Calculated properties

crystal	space group	functional	effective magnetic moment of the free f ion at 300 K [μB]
cubic BeSm$_{3}$Ca	Pm$\bar{3}$m	the free ion's multiplets	1.6
tetragonal AlYbLaO$_{4}$	I4mm	the free ion's multiplets	0.00
orthorhombic YbSBr	Pmmn	the free ion's multiplets	4.5
cubic YbBa$_{2}$SbO$_{6}$	Fm$\bar{3}$m	the free ion's multiplets	4.5
hexagonal PtCe$_{2}$Si$_{3}$	P6/mmm	the free ion's multiplets	2.6
KYbO2	P63/mmc	the free ion's multiplets	4.5
trigonal Yb$_{2}$O$_{2}$S (ytterbium oxysulfide)	P$\bar{3}$m1	the free ion's multiplets	4.5
Ba2EuO3	Cmcm	the free ion's multiplets	7.9
orthorhombic CuNiYb$_{2}$	Amm2	the free ion's multiplets	4.5
tetragonal LiYbO$_{2}$ (lithium ytterbium oxide)	I4$_{1}$/amd	the free ion's multiplets	4.5
trigonal Bi$_{5}$Pr$_{4}$Li$_{2}$K$_{4}$	P$\bar{3}$m1	the free ion's multiplets	3.6